First-principles data

ordered ZnS0.4Se0.4Te0.2 (#119) by PBE (remark: without LO-TO splitting) -> top zone-centre optical mode 289 cm⁻¹
CuAu6 (#166) by PET-MAD-S 1.6 (machine-learned potential) (remark: without LO-TO splitting) -> top zone-centre optical mode 203 cm⁻¹
NiAuSb2 (#164) by PET-OMat-S (machine-learned potential) (remark: without LO-TO splitting) -> top zone-centre optical mode 201 cm⁻¹
magnesium germanium nitride (MgGeN2) (#156) by PBEsol (remark: without LO-TO splitting) -> top zone-centre optical mode 832 cm⁻¹
ordered TaAs0.5P0.5 (#44) by SevenNet-l3i5 (machine-learned potential) (remark: without LO-TO splitting) -> top zone-centre optical mode 338 cm⁻¹
GaAl2NAs2 (Imm2) by PET-OMAD-S (machine-learned potential) (remark: without LO-TO splitting) -> top zone-centre optical mode 687 cm⁻¹
MnFe2Co2 (Immm) by PET-OMat-S (machine-learned potential) (remark: without LO-TO splitting) -> top zone-centre optical mode 250 cm⁻¹
GaInSe3 (#160) by r²SCAN+rVV10 (remark: without LO-TO splitting) -> top zone-centre optical mode 291 cm⁻¹
ordered Sn0.5Ge0.5Se0.5Te0.5 (#160) by PET-OMAD-S (machine-learned potential) (remark: without LO-TO splitting) -> top zone-centre optical mode 162 cm⁻¹
ordered CuIn0.5Al0.5O2 (#12) by SevenNet-l3i5+D3(BJ) (machine-learned potential) (remark: without LO-TO splitting) -> top zone-centre optical mode 718 cm⁻¹
L10 PdNi by PET-OMat-S (machine-learned potential) (remark: without LO-TO splitting) -> top zone-centre optical mode 238 cm⁻¹
GaIn2Se2S (#8) by SevenNet-l3i5+D3(BJ) (machine-learned potential) (remark: without LO-TO splitting) -> top zone-centre optical mode 282 cm⁻¹
ordered ZrS0.5Se1.5 (#8) by MACE-MPA-0+D3(BJ) (machine-learned potential) (remark: without LO-TO splitting) -> top zone-centre optical mode 294 cm⁻¹
Al3As2Sb (Imm2) by PBEsol (remark: without LO-TO splitting) -> top zone-centre optical mode 351 cm⁻¹
PdCo6 (#12) by PET-OMat-S (machine-learned potential) (remark: without LO-TO splitting) -> top zone-centre optical mode 240 cm⁻¹
NbWMoSi6 (Fmm2) by PET-OMAD-S (machine-learned potential) (remark: without LO-TO splitting) -> top zone-centre optical mode 395 cm⁻¹